DFT results

CCSD(T)//ωB97X-D3(BJ) predicts that the gas-phase dissociation SiMe3(NC4H8) → SiMe2(NC4H8) + CH3 (ligand: pyrrolidino) (remark: not checked against measurements) has a bond dissociation energy D_0 of 3.87 eV.

ωB97M-V//r2SCAN+rVV10 gives the reaction C3H8(g) → CH(CH3)2* + H* (dissociative adsorption; CH(CH3)2 goes to the Si atom and H to the C atom) at two bonded surface atoms (bare Si and bare C) on otherwise H-covered (11-20) surface of 4H-SiC (1.07 nm² surface cell) (remark: not checked against measurements) an E_ads before reaction (negative = bound) of -0.49 eV and a reaction energy relative to the separated reactants of -2.56 eV.

r2SCAN gives an O atom (bonded to 1 In and 2 Ga at 1.84 to 2.12 Å) in amorphous multicomponent oxide with In, Ga and Zn cations in a mole ratio of 1:3:2 (undefected host, quenched structure no. 2) (remark: such values missed their lab check; a learned potential made the glass) a ¹⁷O quadrupole coupling constant (C_Q) of 5.65 MHz and an electric field gradient asymmetry parameter of 0.16.

optB88-vdW//rev-vdW-DF2 predicts that a 1,5-cyclooctadiene (cod) adlayer on Rh(111) (1.57 nm² cell, cod: 1,5-cyclooctadiene) (remark: not checked against measurements) has an average adsorption energy per adsorbate at a coverage of 0.6 nm⁻² (negative if bound) of -2.04 eV, an average adsorption energy per adsorbate at a coverage of 1.3 nm⁻² (negative if bound) of -1.96 eV, an average adsorption energy per adsorbate at a coverage of 1.9 nm⁻² (negative if bound) of -1.91 eV, an average adsorption energy per adsorbate at a coverage of 2.5 nm⁻² (negative if bound) of -1.76 eV and an average adsorption energy per adsorbate at a coverage of 3.2 nm⁻² (negative if bound) of -1.71 eV.

LAK predicts that η-TiNi3 (r2SCAN lattice parameters and atomic positions) has a mean Fermi velocity v_F of 3.66 ×10⁵ m/s.

ωB97X-D3(BJ) gives gaseous ZnEt(SH) (name: ethyl(sulfanyl)zinc) a Zn partial atomic charge (Hirshfeld) of 0.47 e, a Hirshfeld fragment charge of C2H5 of -0.21 e and a Hirshfeld (stockholder) charge of the sulphanyl (SH) ligand of -0.27 e.

r2SCAN on r2SCAN+rVV10 geometries gives a surface O atom (bonded to 2 Ti, and to Hf of the adsorbate; level with the adsorbate-free surface's top heavy atom; one of 2 alike) beside the adsorbed product of the step Hf(NMe2)4 → Hf(NMe2)3* + NMe2* on bare anatase TiO2(101) (coverage 0.86 per nm²) (remark: the product may have lower forms) an O Bader charge (ground state) of -1.20 e and a Bader charge on core-ionised O, counting the hole's positive charge of -0.77 e.

transition-state theory on optB88-vdW//r2SCAN+rVV10 predicts that the reaction SiMe3(NMe2) → SiMe3* + NMe2* (SiMe3(NMe2) = (dimethylamino)trimethylsilane) on Cu(111) (clean surface) (0.88 nm² supercell, gas pressure 10 Pa) (remark: r2SCAN+rVV10 missed its lab check on sticking probabilities; with estimated vibrations) has a decadic logarithm of the rate coefficient in s⁻¹ for reaction out of the adsorbed state at 250 °C of -4.3.

ωB97M-V//r2SCAN+rVV10 predicts that Si(OEt)4 adsorbed on hydroxylated hexagonal La2O3(0001), with 10.0 OH per nm² (coverage 0.83 per nm², intact) (remark: not checked against measurements; one of several forms of this termination; the surface is metastable, as it has a lower form) has an energy of adsorption, negative when adsorption is favorable of -1.66 eV.

HSE06 + transition-state theory with a kT/h prefactor gives nitrogen vacancy (V_N) in the vicinity of the Al2SiO5/GaN(0001) interface (1.5 Å into the GaN from interface 1, the Ga face, (0001), of GaN against Al2SiO5, total charge +2, reaction: H in the N vacancy → the vacancy + H on a nearby anion) (remark: one path at one site in one model; not checked against measurements) a log10 k_f (k_f in s⁻¹, ZPE-corrected) at 125 °C of -13.8, a log10 k_f (k_f in s⁻¹, ZPE-corrected) at 400 °C of -2.7, a base-10 logarithm of the reverse rate constant (s⁻¹) including zero-point energy at 125 °C of -1.8 and a base-10 logarithm of the reverse rate constant (s⁻¹) including zero-point energy at 400 °C of 4.4.

rev-vdW-DF2 predicts that the reaction Ru(dmbd)(CO)2* → Ru(dmbd)(CO)* + CO* on Ru(0001) (dmbd: 2,3-dimethylbutadiene) has a d_TS(Ru-C), breaking bond of 3.05 Å, a modulus of the imaginary harmonic frequency of the transition structure on a rigid slab of 36 cm⁻¹, a net Bader charge of the adsorbate at the transition state of -0.37 e and a ZPE correction to E_a,fwd of -0.01 eV.

rev-vdW-DF2 gives MoOBr3 adsorbed on the Si-terminated Mo3Si(110) surface (remark: some starts fell apart, so it may be short-lived) a nearest surface Si distance from adsorbate Mo of 2.47 Å, a shortest bond from adsorbate Mo to surface Mo of 2.65 Å, a nearest surface Si distance from adsorbate Br of 2.58 Å, a nearest surface Mo distance from adsorbate Br of 2.73 Å, a nearest surface Si distance from adsorbate O of 1.73 Å and a nearest surface Mo distance from adsorbate O of 2.16 Å.

PW6B95-D3(BJ)//ωB97X-D3(BJ) gives gaseous ReCl5 (remark: the singlet is spin-contaminated, so the true gap may be twice this; strong spin-orbit coupling is left out) an E_S − E_T of 27.5 kJ/mol.

r2SCAN+rVV10//rev-vdW-DF2 predicts that the reaction Ir(C2H4)2(acac)(g) + 47/4 O2(g) → Ir(s) + 9 CO2(g) + 15/2 H2O(g) (acac: acetylacetonate) (remark: this method missed its lab check, putting depositions too far uphill) has an electronic energy of reaction of -49.08 eV, a Gibbs free energy of reaction at 200 °C and 1 bar partial pressure of each gas of -51.09 eV, a Gibbs free energy of reaction at 300 °C and 1 bar partial pressure of each gas of -51.56 eV and a Gibbs free energy of reaction at 400 °C and 1 bar partial pressure of each gas of -52.03 eV.

PBEsol gives B(i) migration in face-centered cubic platinum (path: the lowest for long-range travel) (remark: this method missed its lab check) a minimum eigenvalue of ΔP_ij = P_ij(saddle) − ⟨P_ij(ground state)⟩, averaged over orientations, P being the elastic dipole tensor (positive for expansion) of -5.3 eV, a ΔP_2 (ΔP_1 ≤ ΔP_2 ≤ ΔP_3), principal values of the saddle-point elastic dipole minus the orientation-averaged ground-state dipole, positive = expansive of 9.7 eV and a maximum eigenvalue of the elastic dipole difference P_saddle − ⟨P_gs⟩, with ⟨ ⟩ the average over orientations (positive = expansive) of 9.7 eV.

(RPA+rSE)@PBEsol//r2SCAN+rVV10 predicts that the reaction Cl(surface) + HF(g) → F(surface) + HCl(g) on Si0.5Ge0.5(100)(2×1) with one Cl per dimer atom, after Cl-to-F exchange of 6.5 Cl/nm² (1.23 nm² surface cell) (remark: r2SCAN+rVV10 missed its lab check on metals; a rebuilt layer, which a real surface needn't reach; one random arrangement of the alloy) has an average reaction energy from zero to this coverage of -0.14 eV.

B3LYP-D4/C-PCM gives the aqueous cleavage of the Mo-O bond of MoO2(OH)-OMoO2OH (a cluster model of MoO3) by H2O2 (keeping its O-O bond) (3 further explicit waters, etchant at 1 mol/L, a path on which the metal first binds the new group) (remark: this method missed its lab check; the metal has fewer neighbors than in many solids, so may react far more easily than its film; the metal may hold too few waters; ωB97M-V's barriers on metals are below measured ones; forms with a further bridge, which can be much lower, were left out) a free energy rise between the two structures that determine the ωB97M-V barrier (25 °C) of 30.0 kJ/mol.

r2SCAN predicts that wurtzite AlN alloyed with Li and Ta at 12.5% and 12.5% of the cation sites, respectively (stress-free, Al36Li6Ta6N48 SQS supercell, one configuration, monodomain) (remark: the same calculation in r2SCAN+rVV10 missed its lab check; the gap is narrow, which makes responses unsure) has a piezoelectric charge constant d33 of 12.9 pm/V, a piezoelectric charge constant d31 of -4.6 pm/V, a piezoelectric charge constant d15 of -1.9 pm/V and a substrate-clamped piezoelectric response d33,f along c of 8.06 pm/V.

harmonic transition-state theory on optB88-vdW//rev-vdW-DF2 gives the reaction HCl* → Cl* + H* on N-terminated ε-TaN(10-11) (remark: the same calculation in rev-vdW-DF2 missed its lab check on barriers; no saddle, as the path falls straight to the products; a reactant or product has no intact minimum) a log₁₀(k_−1/s⁻¹), reverse step, per site with θ = 1 for each reacting adsorbate, T = 300 °C of -9.5.

HSE06-D3(BJ)//r2SCAN+rVV10 predicts that Mo(CO)6 adsorbed on β-Si3N4(0001) surface terminated with 6.0 OH nm⁻² and 6.0 NH nm⁻² (1.50 nm² supercell) (remark: not checked against measurements; the slab has a lower form) has a molecular adsorption energy, E(surface + molecule) − E(surface) − E(molecule) of -0.66 eV.

LAK on r2SCAN geometries predicts that an O atom (of a hydroxyl; neighbours In at 2.20 Å (which has 5 O), Zn at 2.27 Å (4 O), In at 2.49 Å (6 O); H at 0.977 Å; 0.98 Å from the defect) at interstitial H (charge +1; as a hydroxyl; nearest metals Zn at 2.6 Å, In at 2.6 Å, In at 2.6 Å, Zn at 3.0 Å and Ga at 3.0 Å) in amorphous multicomponent oxide with In, Ga and Zn cations in a mole ratio of 2:1:1 (remark: such values missed their lab check; a learned potential made the glass; the sign means little, as η is near 1) has a ¹⁷O quadrupole coupling constant (C_Q) of -5.82 MHz and an electric field gradient asymmetry parameter of 0.99.

PBE0-D3(BJ)/SMD//B3LYP-D4 predicts that the aqueous cleavage of the Si-Si bond of Si(SiH3)F2-SiH3 (a cluster model of silicon) by HF with HCl (3 further explicit waters, etchant at 1 mol/L, its parts already together, an alternative to the lowest path found, direct path with no adduct) (remark: this method missed its lab check) has a largest free energy barrier at 25 °C measured from the reactants or any preceding minimum of 113.5 kJ/mol.

r2SCAN+rVV10 predicts that Sc-doped monoclinic Hf0.5Zr0.5O2 (P21/c) with Sc on 12.5% of cation sites and charge-compensating vacancies on 3.12% of O sites (zero pressure, one Hf14Zr14Sc4O62 SQS) (remark: not checked against measurements) has a B_VRH of 187 GPa and a VRH shear modulus of 91 GPa.

TASK on r2SCAN geometries predicts that hexagonal GaN (P63mc) in which O substitutes for 2.08% of the N (dopant concentration 9.2×10²⁰ cm⁻³) (neutral dopants in a periodic supercell, undoped r2SCAN lattice parameters, without SOC) (remark: the same calculation in HSE06 missed its lab check) has a cc component of the optical mass tensor for undoped host bands rigidly filled to the same electron density of 0.374 m_e and a rigid-band optical mass m*_opt perpendicular to c of the undoped crystal at matched electron density of 0.425 m_e.

HSE06 on r2SCAN geometries gives a Zn atom (bonded to 4 O; to 5 O without the defect; 2.88 Å from the defect) at an O vacancy holding one H (charge -1; as H on metal; the missing O was bonded to 2 Ga and 2 Zn; nearest metals Ga at 1.8 Å, Ga at 2.2 Å, Zn at 2.4 Å, Zn at 2.6 Å and Zn at 2.9 Å) in amorphous In-Ga-Zn oxide (In:Ga:Zn = 1:3:6) (remark: such values missed their lab check; a learned potential made the glass; metals trap two of the electrons, and in HSE06 such forms are almost never as stable as charge +1) a ⁶⁷Zn quadrupole coupling constant (C_Q) of 34.0 MHz.

transition-state theory on r2SCAN+rVV10 gives the reaction MoF6 → MoF5* + F* at a full inhibitor layer of bis(dimethylamino)dimethylsilane (bound by SiMe2(NMe2)2 + H* → SiC4H12N* + C2H7N; 2.1 per nm²) on amorphous SiO2 with 4.1 OH per nm² (1.45 nm² cell, gas at 10 Pa) (remark: not checked against measurements; a product has no bond to the surface, and might desorb; one patch of a glass that a learned potential made; the product can fall back, so it assumes a further step that takes 1 s; the slab has a lower form; with estimated vibrations) a log10 of the site-normalized net reaction rate in s⁻¹ at 250 °C, with competing channels neglected of -11.0, a log10 of the site-normalized net reaction rate in s⁻¹ at 400 °C, with competing channels neglected of -8.7 and a log10 of the site-normalized net reaction rate in s⁻¹ at 550 °C, with competing channels neglected of -8.9.

CCSD(T)//ωB97X-D3(BJ) predicts that the gas-phase dissociative ionization e⁻ + PBr2 → PBr + Br⁺ + 2 e⁻ (remark: not checked against measurements) has a thermochemical threshold at 0 K of 14.25 eV.

r2SCAN+rVV10 gives polar orthorhombic (space group No. 29) Hf0.5Zr0.5O2 co-substituted with Al (6.25% of cation sites) and Ce (3.12% of cation sites) plus compensating O-site vacancies (1.56% of O sites) (zero stress, single Zr15Hf14Al2CeO63 SQS cell, homogeneous polarization switching with polar and spacer layers interchanged) (remark: this method missed its lab check; real films switch at far lower fields) an intrinsic coercive field from the maximum slope of the switching path, forward of 10.1 MV/cm and an ideal coercive field from the steepest point of the switching energy profile, backward of 10.1 MV/cm.

LC-ωPBE-D3(BJ)/SMD//B3LYP-D4 with no outer waters gives the aqueous equilibrium [Fe(H2O)6]³⁺ + C3H10N2 ⇌ [Fe(C3H11N2)(OH)(H2O)4]³⁺ + H2O (ligand, in any protonation state: 1,3-diaminopropane) (remark: the same calculation in ωB97M-V/SMD missed its lab check; the method's mean absolute error on like measurements is 8.8 log units) a binding constant expressed as log10 K at 25 °C of 22.2.

LAK on r2SCAN geometries gives an O atom (bonded to 1 In and 2 Ga; 2.94 Å from the defect) at an O vacancy (charge 0; the missing O was bonded to 1 In, 1 Ga and 2 Zn; nearest metals Ga at 1.7 Å, Zn at 1.7 Å, In at 2.6 Å, Zn at 2.8 Å and Ga at 3.7 Å) in a-InGaZnO4 (cooling rate 3 K/ps) (remark: such values missed their lab check; a learned potential made the glass) a ¹⁷O quadrupole coupling constant (C_Q) of 5.10 MHz.

LAK predicts that La on Zr's site in a stack of monoclinic ZrO2(010) between TiN(001) electrodes (2.7 Å from the electrode's outer plane at interface 1, at a site bonded to 1 N + 6 O, 9.2×10¹³ per cm²) (remark: one site in one model; not checked against measurements) has an energy of formation with respect to double hexagonal close-packed lanthanum and hexagonal close-packed zirconium, with the Fermi level set by the electrode of 0.08 eV.

r2SCAN ΔSCF on r2SCAN+rVV10 geometries predicts that an F atom (bonded to 2 Hf of the surface) of reacted NF3 (split into NO (with O from the slab, with no bond to the surface) and 3 × F (on Hf)) on bare monoclinic HfO2(-111) (coverage 0.76 per nm²) (remark: not checked against measurements; other products may be lower) has a ΔE_B(F 1s) relative to N-bonded F in NF3 gas of -4.38 eV, a F 1s XPS shift due to initial-state effects, relative to N-bound F in NF3 vapor of -2.53 eV and a final-state component ΔE_final of the F 1s shift from F bonded to N in NF3 gas of -1.85 eV.